LaYAl2O6 (I-42m) / MACE-MPA-0 (machine-learned potential) (remark: without LO-TO splitting) / highest-frequency Γ mode without LO–TO splitting 738 cm⁻¹
GaAl2As3 (P3m1) / MACE-MPA-0 (machine-learned potential) (remark: without LO-TO splitting) / highest-frequency Γ mode without LO–TO splitting 337 cm⁻¹
rock-salt TiN (Fm-3m), -1% uniaxial strain along [001] / MEAM (force field) (remark: without LO-TO splitting) / highest-frequency Γ mode without LO–TO splitting 508 cm⁻¹
TiNbAl4 (Amm2) / PET-OMAD-S (machine-learned potential) (remark: without LO-TO splitting) / highest-frequency Γ mode without LO–TO splitting 346 cm⁻¹
CoCl2 (P-3m1), in the unit cell of CoBr2 / r²SCAN+rVV10 (remark: without LO-TO splitting) / highest-frequency Γ mode without LO–TO splitting 233 cm⁻¹
rock-salt ZrS / DFT (PBE) (remark: without LO-TO splitting) / highest-frequency Γ mode without LO–TO splitting 238 cm⁻¹
Mg2CdZnSe4 (R-3m) / RPBE (remark: without LO-TO splitting) / highest-frequency Γ mode without LO–TO splitting 298 cm⁻¹
Sn2SSe, two-dimensional structure, +2.4% uniaxial strain along the shortest lattice vector / PET-OMAD-S (machine-learned potential) (remark: without LO-TO splitting) / highest-frequency Γ mode without LO–TO splitting 267 cm⁻¹